Calculated properties

orthorhombic AgCuO4V (space group No. 62) / DFT-r2SCAN / spacing between the uppermost valence band and the next one of like spin 0.00 eV
trigonal Cl6LiMnSc (space group No. 163) / r2SCAN+U / spacing between the uppermost valence band and the next one of like spin 0.00 eV
cubic EuI8K6 (space group No. 225) / r2SCAN+rVV10 / spacing between the uppermost valence band and the next one of like spin 0.00 eV / energy distance to the opposite-spin VBM 2.98 eV
cubic Cs2I6W (space group No. 225) / r2SCAN+U+rVV10 / spacing between the uppermost valence band and the next one of like spin 0.01 eV
Rb2NbBr4Cl2 (space group I4/mmm) / r2SCAN+rVV10 / spacing between the uppermost valence band and the next one of like spin 1.53 eV
trigonal Br6HgNp2 (space group No. 162) / r2SCAN+rVV10 / spacing between the uppermost valence band and the next one of like spin 0.00 eV
wolframite-type MnO4Re / r2SCAN+U / spacing between the uppermost valence band and the next one of like spin 0.07 eV
monoclinic C12H10N2NiO4 (space group No. 15) / r2SCAN+rVV10 / spacing between the uppermost valence band and the next one of like spin 0.17 eV
orthorhombic Cl2F2Tc (space group No. 71) / r2SCAN+rVV10 / spacing between the uppermost valence band and the next one of like spin 0.02 eV
trigonal GdMnO6Sb (space group No. 149) / r2SCAN+U / spacing between the uppermost valence band and the next one of like spin 0.07 eV
hexagonal Cl9Cr2Tl3 (space group No. 194) / r2SCAN+U+rVV10 / spacing between the uppermost valence band and the next one of like spin 0.00 eV
orthorhombic F6LaNp (space group No. 44) / DFT-r2SCAN / spacing between the uppermost valence band and the next one of like spin 0.00 eV
monoclinic Ba2MoNdO6 (space group No. 12) / r2SCAN+U / spacing between the uppermost valence band and the next one of like spin 1.67 eV
cubic CeNpRb2S6 (space group No. 225) / r2SCAN+rVV10 / spacing between the uppermost valence band and the next one of like spin 0.00 eV
orthorhombic Ag2ErGdS4 (space group No. 35) / DFT-r2SCAN / spacing between the uppermost valence band and the next one of like spin 0.30 eV
orthorhombic Ba2CoF6 (space group No. 64) / r2SCAN+U / spacing between the uppermost valence band and the next one of like spin 0.00 eV / energy distance to the opposite-spin VBM 0.59 eV